At the RPBE//r2SCAN+rVV10 level, the reaction SiCl4(g) → SiCl3* + Cl* (dissociative adsorption) at two bonded surface atoms (bare Si and bare Si) on H/Si(110) surface, H-covered everywhere but the reaction site (cell cross-section 1.25 nm² parallel to the surface) (remark: not checked against measurements) shows an adsorption energy before reaction (negative if bound) of 0.21 eV and a reaction energy (from the separated reactants to the product) of -1.09 eV.